ωB97X-D3(BJ) gives the TiH2F2···H2 precursor complex on the gas-phase protolysis pathway to TiH3F + HF (singlet state) a Ti-F bond length (bond that breaks during the reaction) of 1.75 angstrom, a Mayer bond order of the Ti–F bond broken in the reaction of 0.97, a length of the H-H bond cleaved in the reaction of 0.76 angstrom, a MBO(H–H), bond broken by the reaction of 0.94, a separation of the titanium and hydrogen atoms between which the reaction forms a bond of 2.82 angstrom and a MBO of the Ti–H bond that forms in the reaction of 0.06.

ωB97X-D3(BJ) gives the product complex of the gas-phase ligand exchange MoF5 + TiCl4 → MoClF4 + TiCl3F (doublet) a separation of the titanium and fluorine atoms between which the reaction forms a bond of 2.04 angstrom and a MBO of the Ti–F bond that forms in the reaction of 0.35.